hydroxylated m-HfO2(-111) slab with 2.3 singly coordinated and 2.3 bridge-bonded OH groups per nm² of surface, C atom (in CHO2; bonded to H and 2 O) of reacted HCOOH (split into CHO2 (on Hf) and H (on O)), at a coverage of 0.76/nm²
functional: r2SCAN ΔSCF on r2SCAN+rVV10 geometries
remark: not checked against measurements; other products may be lower
initial-state part of the C 1s shift (relative to C bonded to H and 2 O in gaseous HCOOH): 0.37 eV

O interstitial in an O-enriched TiN(001)/a-SiO2/TiN(001) stack (+1.7 O/nm²), within the electrode, d = 2.2 Å from interface 1, 8.6×10¹³ cm^-2
functional: r2SCAN
remark: one site in one model; the defect moves or rebonds away from this site
length of the O atom's shortest bond, to Ti: 2.16 Å
Bader charge of the O atom: -1.43 e

SiN(C(CH3)(NCH3))(CH3) on Rh(111)
functional: RPBE//rev-vdW-DF2
remark: the same calculation in rev-vdW-DF2 missed its lab check
formation energy (against CH4(g), NH3(g), SiH4(g) and H2(g)): 3.85 eV

Ir(111)-(2×2)-O (θ = 1/4, fcc sites), C atom (bonded to O, and to Ir of the surface) of intact adsorbed Mo(CO)6, at a coverage of 0.98/nm²
functional: r2SCAN ΔSCF on r2SCAN+rVV10 geometries
remark: not checked against measurements; partly dissociated, with a bond stretched by over 18%; at best metastable, as a reacted form is lower; a bond of the surface opens
core-level C 1s binding-energy shift (relative to C bonded to O and Mo in gaseous hexacarbonylmolybdenum, after adding the adsorbate-free surface's work function): -1.53 eV
initial-state part of the C 1s shift (relative to C bonded to O and Mo in gaseous hexacarbonylmolybdenum, after adding the adsorbate-free surface's work function): 1.37 eV
final-state (screening) part of the C 1s shift (relative to C bonded to O and Mo in gaseous hexacarbonylmolybdenum, after adding the adsorbate-free surface's work function): -2.90 eV

amorphous InGaZnO4 with a low mass density of 4.75 g cm⁻³, O atom (bonded to 1 In, 1 Ga and 1 Zn; 3.97 Å from the defect) at an O vacancy holding two H (charge 0; as two H on metals; the missing O was bonded to 1 Ga and 2 Zn; nearest metals Ga at 1.8 Å, Zn at 2.0 Å, Zn at 2.8 Å, In at 2.9 Å and Ga at 3.7 Å)
functional: HSE06 on r2SCAN geometries
remark: such values missed their lab check; a learned potential made the glass
quadrupole coupling C_Q of ¹⁷O: 3.63 MHz

SiO2 on Ge(001), Si atom (bonded to 1 H at 1.48 Å, 2 O at 1.60 to 1.63 Å and 1 Ge at 2.38 Å; 1.1 Å into the amorphous SiO2 from the interface) in a stack
functional: HSE06 ΔSCF
remark: atoms' shifts narrowly missed their lab check; one small model of the interface; the frozen core made Si's shifts 12% too large in test molecules
core-level Si 2p binding-energy shift (relative to the mean line inside the amorphous SiO2): -1.82 eV

a-Al2O3 with 7.2 F atoms/nm², etch step *AlF2 + *O + HF(g) + H2O(g) → *AlF2-F + *O-H + H2O(g) (HF splitting its H-F bond over AlF2 and O, with H2O as the proton's relay), site with one Al initially bonded to two F (1.65, 1.72 Å) and two O (1.79, 1.82 Å), cell area 1.11 nm²
functional: r2SCAN+rVV10
remark: one patch of a glass that a learned potential made; one site of one small amorphous model; other bonds change too; the surface is metastable, as it has a lower form
length of the new Al-F bond in the product: 1.76 Å
length of the new O-H bond in the product: 0.98 Å

Ru(0001), with a quarter layer of O in hcp hollows (2×2), Cl atom (bonded to In) of intact adsorbed InCl3, coverage 0.99 per nm²
functional: r2SCAN on r2SCAN+rVV10 geometries
remark: partly dissociated, with a bond stretched by over 18%; at best metastable, as a reacted form is lower
Bader charge of Cl (ground state): -0.53 e
Bader charge of Cl (with the core hole, counting its charge): 0.07 e
adsorbate's gain of Bader electrons with the core hole (which overstates the charge transfer): 0.71

reaction [Co(H2O)6]²⁺ + C3H3N2⁻ ⇌ [Co(C3H4N2)(OH)(H2O)4]⁺ + H2O in aqueous solution, ligand, in any protonation state: imidazole
functional: PBE0-D3(BJ)/SMD//B3LYP-D4 with no outer waters
remark: the same calculation in ωB97M-V/SMD missed its lab check; the method's mean absolute error on like measurements is 8.8 log units
log10 of the binding constant at 25 °C: 11.6

cubic InAs [F-43m], Ge_As center, net charge -1 per defect, number density 1 x 10^20/cm^3, scattering by free charge carriers excluded
functional: r2SCAN + T-matrix and Boltzmann transport
remark: this method missed its lab check on dopants that give free carriers; the defect's scattering is probably a little low; the change in the bonds probably reaches beyond the atoms calculated; the host's gap nearly or wholly closes in this functional
lattice thermal conductivity at 300 K (free paths limited by boundaries to 20 nm): 3.17 W/(m K)
lattice thermal conductivity at 300 K (free paths limited by boundaries to 100 nm): 6.99 W/(m K)
lattice thermal conductivity at 300 K (free paths limited by boundaries to 1000 nm): 14.4 W/(m K)

orthorhombic Hf0.5Zr0.5O2 between TiN(111) electrodes with 5.6 more O per nm², O atom (bonded to 1 Ti at 1.92 Å and 2 Zr at 2.01 to 2.07 Å; 1.9 Å into the orthorhombic Hf0.5Zr0.5O2 from the electrode's outer plane that the polarization points away from) in a stack
functional: PBEsol ΔSCF on r2SCAN geometries
remark: atoms' shifts narrowly missed their lab check; one small model of the interface; the oxide has a head-to-head domain wall; the shift's zero is unsure by a few tenths of an eV
core-level O 1s binding-energy shift (relative to the mean line 3 to 5.5 Å from the metal in the orthorhombic Hf0.5Zr0.5O2): -1.35 eV
initial-state part of the O 1s shift (relative to the mean line 3 to 5.5 Å from the metal in the orthorhombic Hf0.5Zr0.5O2): -1.01 eV
final-state (screening) part of the O 1s shift (relative to the mean line 3 to 5.5 Å from the metal in the orthorhombic Hf0.5Zr0.5O2): -0.34 eV

aqueous-phase Ge–O bond cleavage by H2O in the Ge(OH)3-OSi(OH)3 model cluster for the oxide of SiGe, associative mechanism, in pure water, 3 extra water molecules treated explicitly
functional: PBE0-D3(BJ)/SMD//B3LYP-D4
remark: this method missed its lab check; in ωB97M-V/SMD it lies below a neighboring minimum, so is no barrier from that side
Gibbs energy of the first transition state relative to the separated reactants (Ge-O forms, 25 °C): 20.9 kJ/mol
Gibbs energy of the second transition state relative to the separated reactants (2 H transfers, 25 °C): 37.6 kJ/mol
Gibbs energy of the third transition state relative to the separated reactants (H transfer, 25 °C): 41.3 kJ/mol

amorphous Si3N4 with 4.3 NH2 and 4.3 NH per nm², reaction N-H* + SiMe3(NMe2) → N-SiMe3* + HNMe2 (first ligand exchange), surface supercell of 1.16 nm²
functional: HSE06-D3(BJ)//r2SCAN+rVV10
remark: not checked against measurements; one patch of a glass that a learned potential made
adsorption energy before reaction (negative if bound): -0.75 eV
reaction energy (from the separated reactants to the separated products, at the best site found): -0.73 eV

wurtzite-structure GaN with 25% of its cation sites occupied by Sc, (0001) film, 0% biaxial strain, one Ga36Sc12N48 SQS
functional: r2SCAN+rVV10
mean Bader charge of Ga: 1.65 e
mean Bader charge of Sc: 1.89 e
mean Bader charge of N: -1.71 e

gaseous Ru(iPrCp)⁻, triplet, anion of: (isopropylcyclopentadienyl)ruthenium
functional: r2SCAN-D4//ωB97X-D3(BJ)
remark: a ground state's spin is unsure
electronic energy of the quintet relative to the triplet: 0.01 eV

zinc-blende Ge0.5Si0.5, Cd_Si center, atoms exchanged with reservoirs of the pure elements
functional: HSE06
remark: not checked against measurements
formation energy with Fermi level in mid gap: 2.08 eV
most stable charge with Fermi level in mid gap: -1 e
formation energy with Fermi level at valence band top (charge +1): 2.12 eV
formation energy with Fermi level at valence band top (charge 0): 2.20 eV
formation energy with Fermi level at valence band top (charge -1): 2.62 eV
formation energy with Fermi level at valence band top (charge -2): 3.35 eV

CH(ad) + O(ad) → C(ad) + OH(ad) on (111)-oriented Cu
functional: optB88-vdW//rev-vdW-DF2
remark: the same calculation in rev-vdW-DF2 missed its lab check
activation barrier from the separately adsorbed reactants: 1.75 eV

bimolecular gas-phase exchange GeH4 + Zn(C2H5)2 → GeH3CH2CH3 + ZnH(C2H5)
functional: transition-state theory with Eckart tunneling on CCSD(T)//ωB97X-D3(BJ)
remark: not checked against measurements; its basis overbinds saddles with such heavy atoms, so the barrier is probably too low
log10 of the rate constant in cm³ molecule⁻¹ s⁻¹ (100 °C, high-pressure limit): -35.2
log10 of the rate constant in cm³ molecule⁻¹ s⁻¹ (200 °C, high-pressure limit): -30.7
log10 of the rate constant in cm³ molecule⁻¹ s⁻¹ (300 °C, high-pressure limit): -27.7
log10 of the rate constant in cm³ molecule⁻¹ s⁻¹ (400 °C, high-pressure limit): -25.6

amorphous indium-zinc oxide (1:3 In:Zn), O atom (bonded to 1 In and 3 Zn; 2.51 Å from the defect) at an O vacancy holding one H (charge -1; as H on metal; the missing O was bonded to 1 In and 3 Zn; nearest metals In at 1.4 Å, Zn at 1.8 Å, Zn at 2.1 Å, Zn at 2.7 Å and Zn at 3.3 Å)
functional: r2SCAN
remark: such values missed their lab check; a learned potential made the glass; it may ionize in a larger cell; metals trap two of the electrons, and in HSE06 such forms are almost never as stable as charge +1
quadrupole coupling C_Q of ¹⁷O: -1.24 MHz
field-gradient asymmetry η: 0.33

amorphous indium-zinc oxide (5:1 In:Zn), In atom (bonded to 4 O; 3.71 Å from the defect) at an O vacancy holding one H (charge +1; as H on metal; the missing O was bonded to 3 In; nearest metals In at 2.1 Å, In at 2.3 Å, In at 2.5 Å, In at 3.1 Å and In at 3.2 Å)
functional: r2SCAN
remark: not checked against measurements; a learned potential made the glass; without the cell's charged background, about 0.2 eV higher per unit of positive charge; with the core hole its sign may differ
initial-state In 1s binding-energy shift (relative to its element's mean in the defect-free film): -0.22 eV
initial-state In 1s binding-energy shift (relative to the same atom without the defect): -0.04 eV

gaseous bis(acetylacetonato)palladium (Pd(acac)2), C atom (bonded to H and 2 C; one of 2 alike), isolated gas-phase molecule
functional: r2SCAN on r2SCAN+rVV10 geometries
Bader charge of C (ground state): 0.03 e
Bader charge of C (with the core hole, counting its charge): -1.26 e

amorphous 2:2:1 indium-gallium-zinc oxide, Zn atom (bonded to 4 O; 2.73 Å from the defect) at interstitial H (charge +1; as a hydroxyl; nearest metals Zn at 2.5 Å, Zn at 2.7 Å, Ga at 2.8 Å, In at 2.8 Å and In at 2.9 Å)
functional: HSE06 on r2SCAN geometries
remark: such values missed their lab check; a learned potential made the glass
quadrupole coupling C_Q of ⁶⁷Zn: 11.6 MHz

gas-phase dissociative electron attachment e⁻ + SnMe3(CH2tBu) → SnMe3⁻ + CH2tBu
functional: r2SCAN-D4//ωB97X-D3(BJ)
remark: not checked against measurements
thermochemical threshold energy at 0 K: 1.06 eV

reaction Ta((CH3)3CN)(NH3)* → Ta((CH3)3CN)(NH2)* + H* on N-terminated ε-TaN(10-11)
functional: rev-vdW-DF2
remark: this method missed its lab check
activation barrier from the adsorbed reactant: 0.58 eV